orthorhombic La2FeSbO7 [Imma]
functional: r2SCAN+U and HSE06
electronic permittivity: 4.37
ionic permittivity: 17.9
refractive index: 2.09
birefringence: 0.081
reflectance below the gap: 0.125
electronic polarisability: 18.7 Å³ per formula unit

monoclinic ScAlO3 [P2_1/m], electron transport
functional: r2SCAN + spin-orbit coupling
highest power factor over relaxation time (300 K): 9.0 ×10¹⁰ W/(m K² s)
highest power factor over relaxation time (600 K): 17 ×10¹⁰ W/(m K² s)
highest power factor over relaxation time (900 K): 24 ×10¹⁰ W/(m K² s)

monoclinic Na2BeB2O5 [C2/c], at T = 600 K
functional: r²SCAN
frequency below which heat is carried in 100 nm grains (50%): 104 cm-1
frequency below which heat is carried in 100 nm grains (90%): 682 cm-1

C15 Laves phase BaPt2
functional: PBEsol + spin-orbit coupling
resistivity rise at 300 K: 0.34 % per K
resistivity at 77 K: 6.3 μΩ cm
resistivity of 8nm wire along best of three axes at 300 K: 56 μΩ cm
current weighted mean free path at 300 K: 7.4 nm
Drude lifetime at 300 K: 13 fs
electronic thermal conductivity by Wiedemann Franz at 300 K: 25 W/(m K)